{"compound": "chalcopyrite CuGaS₂", "system": "Bi_S, substituted fraction x = 1/16", "method": "DFT-r2SCAN", "length of lattice vector a [Å]": 5.371, "c-axis lattice parameter [Å]": 10.64, "avg. dopant–NN distance (4 neighbors) [Å]": 2.612, "relative change in volume per atom [%]": 3.238}
{"compound": "RhPt₃Cu₁₂", "space_group": "P4/mmm", "method": "N12-SX", "electronic density of states near the Fermi level (within about 0.4 eV) [states/eV per atom]": 0.345}
{"compound": "Ti₂HgBr₄", "space_group": "C2/m", "system": "(010) surface, film 8.6 angstroms in thickness", "method": "MS0", "ionisation energy [eV]": 4.15}
{"compound": "Rh₂Cu₂Zn₃", "space_group": "R-3m", "system": "(0001) surface, film 18.1 angstroms in thickness", "method": "MACE-MPA-0 (machine-learned potential)", "E_surf [J/m2]": 1.29}
{"compound": "Au5Ag2Al", "space_group": "Pbam", "system": "(100) surface, 5.6 Å film", "method": "DFT-PBEsol", "work function Φ [eV]": 4.66}
{"compound": "Zr2Co2Au", "space_group": "P4/mbm", "system": "neutral Co vacancy, 30-atom cell", "method": "DFT-r2SCAN", "electronic density of states near the Fermi level (within about 0.4 eV) [states/eV per atom]": 0.850}
{"compound": "MnSn₄Te₅", "space_group": "I4", "system": "neutral V_Te (next to 2 Mn and 4 Sn), cell size N_atoms = 30", "method": "DFT-PBEsol", "remark": "not the ground state; doubtful: the moment doesn't fit the electron count, so bands are partly filled on this k-mesh", "total spin moment ms of the cell [Bohr magnetons]": 13.81, "maximum site-projected spin moment [Bohr magnetons]": 4.353}
{"compound": "tavorite LiFeSO₄F", "system": "Te_S, substituted fraction x = 1/4", "method": "r2SCAN+rVV10", "remark": "doubtful: it includes the strain energy of another functional's geometry", "substitution energy [eV]": 2.27}